## Na2Zn2Si2O7 (Ama2)
hybrid DFT (HSE06) results
calculated band gap: 5.31 eV

## Zn$_2$HgMgS$_4$ (I-42m)
hybrid DFT (HSE06) results
calculated band gap: 2.73 eV

## In$_2$Ag$_2$Ba (Pnma)
hybrid DFT (HSE06) results
calculated band gap: 0.00 eV

## AsTeSe$_2$ (P1)
hybrid DFT (HSE06) results
calculated band gap: 1.02 eV

## PtBaTeO$_6$ (P312), start: r²SCAN
GW (G₀W₀@r2SCAN) results
calculated band gap: 4.45 eV

## In$_4$CdSb$_4$Se (R3m)
hybrid DFT (HSE06) results
calculated band gap: 0.24 eV

## PtOs$_5$ (C2/m)
DFT (r2SCAN) results
calculated band gap: 0.00 eV

## SnIn$_4$Se$_8$ (R3m)
hybrid DFT (HSE06) results
calculated band gap: 0.45 eV